Formula	Space group	Case	Theory	Result
TaNb3N4	Pmm2	+3% uniaxial strain along [010]	CHGNet 0.3.0+D3(BJ) (machine-learned potential)	elastic strain energy 8.067 meV per atom; uniaxial stress (tension positive) 8.376 GPa
cubic barium titanate	Pm-3m	(110)-plane biaxial strain: +3%, cell clamped out of plane	rigid-ion Morse (force field)	elastic strain energy 26.38 meV per atom; mean biaxial stress (tension positive) 10.22 GPa
YScGa2O6	P-3m1	+3% isotropic strain within the (10-10) plane	CHGNet 0.3.0 (machine-learned potential)	elastic strain energy 14.24 meV per atom; mean biaxial stress (tension positive) 5.998 GPa
nevskite (bismuth monoselenide)	-	(0001)-plane biaxial strain: -2.4%, cell clamped out of plane	PBE+D3(BJ)	elastic strain energy 12.95 meV per atom; mean biaxial stress (tension positive) -3.003 GPa